DFT results

## B substituted at the W position in non-crystalline W$_{64}$B$_{20}$N$_{16}$, mean over sites
PBEsol on r2SCAN geometries results
remark: not checked against measurements; a learned potential made the glass
substitution energy relative to bulk B and bulk W: 1.20 eV

## substitutional Zr at a site 3.7 Å below the Rh(100) surface
r2SCAN+rVV10 on rescaled rev-vdW-DF2 geometries results
remark: the same calculation in rev-vdW-DF2 missed its lab check on pure metals
energy to replace one rhodium atom with zirconium using the elemental solids as reservoirs: -2.09 eV

## Ir substituting for one Si atom at a depth of 4.4 Å in Co/Si-terminated CoSi(100)
BEEF-vdW on rescaled rev-vdW-DF2 geometries results
remark: the same calculation in rev-vdW-DF2 missed its lab check on pure metals; the clean slab may be magnetic
energy to replace one silicon atom with iridium using the elemental solids as reservoirs: 2.52 eV

## V substituted at the Ta position in non-crystalline Ta$_{4}$N, mean over sites
RPBE on r2SCAN geometries results
remark: not checked against measurements; a learned potential made the glass
substitution energy relative to bulk V and bulk Ta: -0.19 eV